1. monoclinic HfO2, (W_Hf + Y_Hf) complex, charge -1, spin 1, about C1 symmetry, nucleus: W with 7 O at 1.99 to 2.19 Å, part of the defect and with the most spin: r2SCAN on HSE06 geometries (remark: transition-metal guests' couplings missed their lab check; the orbital term is left out, and may be large; the isotropic part lacks core polarization; in a test radical the isotropic part was over 25% off the all-electron value) anisotropic ¹⁸³W hyperfine coupling constant b (A∥ = a + 2b) 8.73 MHz
2. AlN, W_Al, charge 0, spin 3/2, about Cs symmetry, nucleus: W with 4 N at 2.00 to 2.18 Å, part of the defect and with the most spin: r2SCAN on HSE06 geometries (remark: transition-metal guests' couplings missed their lab check; the ground state is unsure; the orbital term is left out, and may be large; the isotropic part lacks core polarization; in a test radical the isotropic part was over 25% off the all-electron value) anisotropic ¹⁸³W hyperfine coupling constant b (A∥ = a + 2b) 16.2 MHz
3. wurtzite GaN (P63mc), W on Ga's site, charge +1, spin 1, about C3v symmetry, nucleus: W with 4 N at 1.98 to 2.03 Å, part of the defect and with the most spin: hybrid DFT (HSE06) (remark: transition-metal guests' couplings missed their lab check; the orbital term is left out, and may be large; the isotropic part lacks core polarization; in a test radical the isotropic part was over 25% off the all-electron value) anisotropic ¹⁸³W hyperfine coupling constant b (A∥ = a + 2b) 5.17 MHz
4. ZrHfO4 (Pc), (W_Hf + O_i) complex, polar orthorhombic phase, Hf and Zr in alternate (001) planes, charge +1, spin 1/2, about C1 symmetry, nucleus: W with 7 O at 1.91 to 2.10 Å, part of the defect, 1.95 Å from the atom with the most spin: PBEsol on HSE06 geometries (remark: transition-metal guests' couplings missed their lab check; this charge is never the stable one; the isotropic part lacks core polarization) anisotropic ¹⁸³W hyperfine coupling constant b (A∥ = a + 2b) 1.02 MHz